{"compound": "Rb2Tl3AgO2S", "space_group": "Pmm2", "method": "LAK", "remark": "doubtful: the gap is so narrow that the bands may be inverted", "hole eff. mass (directional harmonic avg.) [mₑ]": 0.438}
{"compound": "B2 RhAl", "space_group": "Pm-3m", "system": "substitutional yttrium on the rhodium site, sublattice concentration 1/16", "method": "r²SCAN+SOC", "density of states N(E) averaged over approximately EF ± 0.4 eV [states/eV per atom]": 0.331}
{"compound": "LaCr4Cu3O12", "space_group": "Im-3", "system": "N substituting for O, 1 in 24", "method": "DFT (r2SCAN)", "remark": "doubtful", "cell length a [Å]": 7.306, "avg. dopant–NN distance (3 neighbors) [Å]": 1.892, "change in cell volume per atom [%]": 0.010}
{"compound": "Mo3Ru2Ni", "space_group": "P-6m2", "system": "(11-20) surface, 4.1 Å film", "method": "hybrid DFT (HSE06)", "theoretical energy band gap [eV]": 0.00}
{"compound": "Y2Pd2Pt4Si", "space_group": "C2/m", "method": "DFT (r2SCAN)", "mean atomic volume [Å³/atom]": 17.6}
{"compound": "(11-20)-oriented AgSb3 surface", "space_group": "R-3m", "system": "film thickness 12.6 Å", "method": "r²SCAN+D3(BJ)", "remark": "doubtful: the cell's symmetry or starting geometry may have kept it from a lower structure", "density of states N(E) averaged over approximately EF ± 0.2 eV [states/eV per atom]": 0.574}
{"compound": "Ba2SiSe2S2", "space_group": "P21/m", "method": "hybrid DFT (HSE06)", "avg. NN distance (Se) [Å]": 2.263, "avg. NN distance (S) [Å]": 2.121}
{"compound": "(10-10)-oriented YRu2 surface", "space_group": "P63/mmc", "system": "film thickness 9.0 Å", "method": "DFT (r2SCAN)", "density of states N(E) averaged over approximately EF ± 0.2 eV [states/eV per atom]": 1.221}
{"compound": "HfZr12Zn3", "space_group": "P4/mmm", "system": "neutral hafnium-on-zirconium antisite (site 1 of 5), cell size N_atoms = 32", "method": "hybrid DFT (HSE06)", "density of states N(E) averaged over approximately EF ± 0.4 eV [states/eV per atom]": 0.786}
{"compound": "Ba2Mg3Si4", "space_group": "C2/m", "system": "substitutional aluminum on the magnesium site (site 2 of 3), x_Al = 16.7%", "method": "WC", "density of states N(E) averaged over approximately EF ± 0.4 eV [states/eV per atom]": 0.314}
{"compound": "ZnIn2Se4", "space_group": "P-42m", "system": "substitutional phosphorus on the selenium site, sublattice concentration 1/16", "method": "DFT (r2SCAN)", "total spin moment per cell [Bohr magnetons]": 1, "largest on-site spin moment [Bohr magnetons]": 0.473}
{"compound": "fluorite-type PtSn2", "space_group": "Fm-3m", "system": "substitutional lead on the platinum site, sublattice concentration 1/8", "method": "OFR2", "remark": "doubtful: it includes the strain energy of another functional's geometry", "substitutional energy [eV]": 3.31}